Calculated properties

r²SCAN+DMFT at 600 K with a fixed double counting predicts that monoclinic Ta$_{2}$V$_{2}$C$_{3}$ (C2/m, No. 12) has a share of the density of states projected onto magnetic ions at the poorer gap edge in dynamical mean-field theory (0 if there is no gap or a wide band sets it) of 0.00 %.
r²SCAN+DMFT at 600 K with a fixed double counting gives trigonal Ti$_{3}$TaGe$_{2}$C$_{2}$ (P3m1, No. 156) a share of the density of states projected onto magnetic ions at the poorer gap edge in dynamical mean-field theory (0 if there is no gap or a wide band sets it) of 0.00 %.